Calculated properties

Compound; Symmetry; Theory; Electron band mass [mₑ]
LiICl₂; P6₃/mmc; r2SCAN+D4; 0.55
NaAlS2; C2; PBEsol; 0.43